Calculated properties

r2SCAN+rVV10 run on otherwise hydrogen-covered silicon (110) face, band of the Si-H stretch of SiH bonded to two Cl and Ge (one mode per cell) at the reacting site after the step SiHCl3(g) → SiHCl2* + Cl* (at two bonded surface atoms (bare Ge and bare Ge)), cell area 1.3 nm² (remark: the product may have lower forms) finished: harmonic vibrational frequency = 2253 1/cm, anharmonic frequency (Morse estimate) = 2173 1/cm, harmonic frequency ω of the deuterated analog (D for H) = 1621 1/cm
rev-vdW-DF2 run on α-cristobalite SiO2(101) with 4.9 single silanols per nm², band of the bend of OH bonded to Si (the lower in wavenumber of 2 such; one mode per cell) at the reacting site after the step Ge-O-H* + Hf(NMe2)4 → Ge-O-Hf(NMe2)3* + HNMe2 (earlier: GeCl4 binds at O-H and loses Cl as HCl, then H2O replaces the grafted group's Cl with OH, releasing HCl (three times)), 1.6 nm² cell (remark: such values missed their lab check in r2SCAN+rVV10; the product may have lower forms) finished: harmonic vibrational frequency = 1022 1/cm